DFT results

## FeGa3 (P42/mnm), (100) surface, 6.2 Å film
PBEsol results
remark: doubtful
surface energy γ: 2.0 J/m^2

## trigonal In2AlP3 (P-3m1), (10-10)-oriented surface, 13.2 Å thick
r2SCAN results
calculated E_gap: 0.0 eV

## monoclinic AlB3N4 (Pm), Ge dopant on an Al site (Ge_Al), 1/4 substitution
LDA results
total magnetic moment per cell: 1 Bohr magnetons
highest spin moment of any atom: 0.402 Bohr magnetons

## LaCuSbO (P4/nmm), (100) surface, 8.2 Å film
PBE results
average nearest-neighbor distance ⟨dNN⟩: 2.407 Å
vertical distance between the film's topmost and bottommost nuclei: 6.058 Å
shortest interatomic distance d_min: 2.274 Å

## monoclinic ordered Sn0.0625Ge0.0625Si0.875 (Cm), neutral vacancy on the Si sublattice (V_Si) (site 5 of 10), 32 atoms per supercell
PBEsol0 results
total magnetic moment per cell: 0.000 Bohr magnetons
highest spin moment of any atom: 0.000 Bohr magnetons

## Zr4CN3 (C2/m)
r2SCAN results
remark: doubtful: it includes the strain energy of another functional's geometry
heat of formation: -1.6 eV atom⁻¹

## InS (P63/mmc), sheet, 2 layers
PBE+D3(BJ) results
cleavage energy: 0.3 J/m^2

## Ge2ScBiSeTe4 (Cm)
PBE results
remark: doubtful: the cell and its end members may not have kept one structure
alloy formation enthalpy from the Cm parent compounds Ge2Bi2SeTe4 and Ge2Sc2SeTe4: 14.67 meV per atom

## trigonal ordered WS0.5Se1.5 (P3m1), P dopant on a S site (P_S), 1/4 substitution
r2SCAN+D3(BJ) results
unit-cell parameter a: 3.277 Å
c-axis length: 12.72 Å
avg. dopant–NN distance (3 neighbors): 2.412 Å
relative change in volume per atom: -0.625 %

## tetragonal CdZn2S3 (I-4m2), (100)-oriented surface, 7.9 Å thick
PBE results
electron affinity: 4.0 eV

## alpha-ZnCl2, (110)-oriented surface, 5.8 Å thick
HSE06@PBE results
calculated E_gap: 5.8 eV

## tetragonal LiBGeO4 (I-4), (100)-oriented surface, 6.8 Å thick
HSE06 results
calculated E_gap: 4.3 eV